First-principles data

With r²SCAN+rVV10, we obtain for the (010) surface of Nb4CN (P21/m) (7.8 Å film) a workfunction of 3.52 eV. With DFT-PBEsol, we obtain for tetragonal cesium superoxide (001) (7.1 Å thick film) a workfunction of 3.99 eV. Calculations on a neutral Al vacancy in a sheet of aluminum nitride (32-atom host supercell) with DFT-PBE yield a workfunction of 4.98 eV. Calculations on the (100) surface of scandium vanadium boride ScVB2 (Pmn21) (9.2 Å thick film) with DFT-PBEsol yield a workfunction of 3.61 eV. With PW91, we obtain for ordered NiGe0.5Si0.5 (110) (Pmm2) (9.0 Å thick film) a workfunction of 4.69 eV. With DFT-PBEsol, we obtain for the (110) surface of iridium nickel silicide IrNiSi2 (Pmm2) (4.5 Å thick film) a workfunction of 5.10 eV. With DFT-PBEsol, we obtain for the (010) surface of lithium iron cobalt oxide Li2FeCoO4 (C2/m) (4.2 Å thick film) a workfunction of 4.34 eV. Calculations on the (100) surface of BaAl4 intermetallic (I4/mmm) (13.6 Å thick film) with DFT-r2SCAN yield a workfunction of 3.48 eV.